DFT results

BaO3W in Pm-3m; DFT-PBEsol (remark: without LO-TO splitting); maximum zone-center phonon frequency (no LO-TO splitting): 588 cm^-1
CsKSe in R-3m; DFT-PBEsol; static k value: 6.6
K2Li2SnTe4 in C222; DFT-PBEsol; wavenumber of the lowest-lying optical phonon at the Brillouin zone centre (negative if imaginary): 32.34 cm^-1
CaCdCu4O6 in Pmm2, +3% equibiaxial strain in (100), other strain components zero; PET-OMAD-S (machine-learned potential) (remark: without LO-TO splitting); maximum zone-center phonon frequency (no LO-TO splitting): 589 cm^-1